Calculated properties

Q: What does HSE06 give for substitutional Ga neighboring an interstitial Mn atom in elemental silicon (charge +1, spin 5/2, about C3v symmetry, nucleus: Mn with 1 Ga at 2.47 Å and 9 Si at 2.52 to 2.82 Å, part of the defect and with the most spin) (remark: not checked against measurements)?
A: The nuclear quadrupole coupling constant of ⁵⁵Mn is -11.7 MHz and the EFG asymmetry parameter η is 0.00.